DFT results

[HSE06 hybrid DFT] vacancy on an O site in a stack of m-ZrO2(010) with TiN(001) electrodes on both sides, 2.0 Å from the outermost electrode layer at interface 1, site with 1 Ti + 2 Zr nearest neighbours, areal density 9.2×10¹³ cm⁻² (remark: one site in one model; only its sign was checked against measurements): change in n-type Schottky barrier height, ΔSBH_n (positive with rising EWF) = -0.07 eV